Simulation summary

hybrid DFT (HSE06) gives C11b Cr2Al (I4/mmm) (at 4 GPa) a computed band gap of 0.00 eV.
hybrid DFT (HSE06) predicts that YPd2Al (P63/mmc) (+2% biaxial strain in the (0001) plane, other dimensions held) has a computed band gap of 0.00 eV.
optPBE-vdW gives ordered Al0.5Ga0.5N (No. 164) a computed band gap of 1.49 eV.
hybrid DFT (HSE06) gives Zn7S5SeTe (R3m) a computed band gap of 1.21 eV.
CAM-B3LYP gives MgVO3 (No. 63) (biaxial ε_∥ = +0.8%, (100) plane) a computed band gap of 7.58 eV.
GW (G₀W₀@HSE06) predicts that ZrPtS4 (No. 10) (uniaxial strain ∥ [001]: +1%, transverse dimensions constant) has a computed band gap of 1.85 eV.
hybrid DFT (HSE06) predicts that MgSi2O5 (Cmcm) (on the lattice of MgTi2O5) has a computed band gap of 4.56 eV.
r²SCANh predicts that MgCdZn2S4 (I-42m) (+2.25% biaxial strain in the (001) plane, other dimensions held) has a computed band gap of 3.01 eV.
BEEF-vdW predicts that Ti3MoPd2 (No. 164) (pressure: 16 GPa) has a computed band gap of 0.00 eV.
DFT (PBEsol) predicts that Ca2Cd3Cu2 (C2/m) (-0.8% biaxial strain in the (001) plane) has a computed band gap of 0.00 eV.
DFT-LDA gives InB4P3Sb2 (R3m) (on the lattice of InB4P3As2) a computed band gap of 0.00 eV.
DD-RSH-CAM predicts that C10H4Br2N4S4 (P21/c) has a computed band gap of 2.82 eV.
HSE06+D3 predicts that COTe (No. 160) has a computed band gap of 3.98 eV.
HSE03 gives ordered Zr0.25Ti0.75S2 (No. 166) a computed band gap of 0.61 eV.
B3LYP predicts that MnF2 (manganese(II) fluoride) (No. 125) has a computed band gap of 5.31 eV. Experimentally, MnF2 (phase not stated) has a band gap of 9.9 eV (polymorph uncertain).
DFT (r2SCAN) predicts that Ba3BiAs4 (Immm) (+0.75% uniaxial strain along [001]) has a computed band gap of 0.00 eV.